Computed values

Task: estimate the ωB97M-V//ωB97X-D3(BJ) result for the gas-phase electron-impact dissociative ionization e + ScI2 → ScI⁺ + I + 2e (remark: not checked against measurements).
Answer: 0 K thermochemical threshold energy 10.00 eV

Task: estimate the transition-state theory on rev-vdW-DF2//r2SCAN+rVV10 result for the reaction Ru(EtCp)(NC4H4) → Ru(EtCp)* + NC4H4* (Ru(EtCp)(NC4H4) = (ethylcyclopentadienyl)(pyrrolyl)ruthenium) on pristine Mo(110) (10 Pa gas pressure, 1.12 nm² cell) (remark: this method missed its lab check on sticking probabilities; a higher saddle may lie on the way; the adsorbed molecule has a nearly broken bond).
Answer: log10[k(250 °C)/s⁻¹] for the adsorbed precursor state reacting 9.1

Q: What does r2SCAN+rVV10 give for one HF molecule in hydrogenated amorphous Si network (H12Si108) in which 10% of the atoms are H (guest stationary in the most stable position of one cell, its centre 2.22 Å from the nearest atom of the empty glass, nearest guest–host pair H–H at 1.47 Å) (remark: a learned potential made the glass; for the intact gas, which may also react with the glass)?
A: The net molecular charge (Bader) is -0.08 e, the internuclear distance of the molecule's bond is 0.950 Å, the max. glass-atom displacement is 0.16 Å and the strain energy stored in the glass is 0.03 eV.

Task: estimate the ωB97M-V/C-PCM//B3LYP-D4 result for the breaking of the Si-Ge bond in a cluster model of SiGe, SiH(OH)2-GeH3, on reaction with OH⁻ in the aqueous phase (associative pathway, 3 additional explicit waters, etchant concentration 1 mol/L) (remark: this method missed its lab check; in ωB97M-V/SMD it lies below a neighboring minimum, so is no barrier from that side).
Answer: free energy of the second transition state (Si–Ge bond breaking) relative to the isolated reactants at 25 °C -8.5 kJ mol⁻¹

Task: estimate the r2SCAN-D4//ωB97X-D3(BJ) result for the gas-phase abstraction HfF4 + H → HfF3 + HF (remark: the same calculation in ωB97M-V missed its lab check on activation energies; the saddle lies below the separated products; strong spin-orbit coupling is left out).
Answer: activation enthalpy ΔH‡ at 298 K for the doublet pathway from isolated reactants 75.8 kJ mol⁻¹

Q: What does r2SCAN+rVV10 give for the reaction triazole → C2H2N3* + H* (by N-H scission; triazole = 1,2,4-triazole) on pristine W(110) (A = 1.13 nm² per cell) (remark: this method missed its lab check on barriers)?
A: The ΔE‡ (from the adsorbed state) is 1.23 eV and the E_TS relative to the separated reactants is -1.34 eV.

Q: What does B2GP-PLYP-D3(BJ)//ωB97X-D3(BJ) give for the SiHCl + Cl⁻ channel of DEA to gaseous SiHCl2 (remark: not checked against measurements)?
A: The 0 K thermochemical threshold energy is -0.14 eV.

Task: estimate the B2GP-PLYP-D3(BJ)//ωB97X-D3(BJ) result for the gas-phase ion-pair formation e⁻ + IrCp(C2Me2)(CO) → IrCp(CO)⁻ + MeC≡CMe⁺ + e⁻ (C2Me2: 2-butyne) (remark: not checked against measurements).
Answer: 0 K thermochemical threshold energy 10.35 eV